Calculated properties

At the optB88-vdW//r²SCAN+rVV10 level, the reaction Ru(tmm)(CO)3 → Ru(tmm)(CO)2* + CO (Ru(tmm)(CO)3 = tricarbonyl(trimethylenemethane)ruthenium) at a full inhibitor layer of aniline (bound by aniline + OH* → C6H6N* + H2O; 4.2 per nm²), less one molecule per cell, on amorphous HfO₂ surface bearing 6.7 OH groups per nm² (1.19 nm² cell) (remark: not checked against measurements; one patch of a glass that a learned potential made) shows a ΔE_rxn (separated reactants → separated products) of 1.47 eV.
At the RPBE on r²SCAN geometries level, shear displacement of 1/2[11̄1] across the (110) slip plane in cobalt aluminide (Pm3̄m, No. 221) (under 2% compressive biaxial strain in the plane) (remark: not checked against measurements) shows an unstable stacking fault energy γ_usf with relaxation only normal to the slip plane of 1277 mJ/m² and a generalised stacking fault energy at complete slip, with relaxation restricted to the normal direction of 1164 mJ/m².
According to transition-state theory on rev-vdW-DF2//r²SCAN+rVV10, the reaction HfCp(NMe2)3 → C11H22HfN3* + H* (by C-H scission; HfCp(NMe2)3 = (cyclopentadienyl)tris(dimethylamido)hafnium) at a full inhibitor layer of butanal (bound by butanal → C4H7O* + ½ H2; 3.8 per nm²) on Ru(0001) (clean surface) (1.57 nm² cell, gas at 10 Pa) (remark: not checked against measurements; a product has no bond to the surface, and might desorb; an unconfirmed saddle; with estimated vibrations) has a log10 of the rate constant of the reverse reaction in s⁻¹ at 250 °C of 7.0.
At the r²SCAN level, an O atom (bonded to 2 In and 1 Ga; 2.90 Å from the defect) at interstitial H (charge -1; as H on metal; nearest metals In at 1.8 Å, In at 2.0 Å, Ga at 3.0 Å, Ga at 3.0 Å and In at 3.1 Å) in am-InGaZnO₄ (remark: not checked against measurements; a learned potential made the glass; usually not the lowest form at this charge; includes a lasting rearrangement of the glass; without the cell's charged background, about 0.2 eV higher per unit of positive charge; with the core hole its sign may differ) shows an initial-state contribution to the O 1s binding energy shift from the average over O atoms in the defect-free film of -0.41 eV and an initial-state O 1s core-level shift (CLS) from the same atom's binding energy in the pristine structure of 0.09 eV.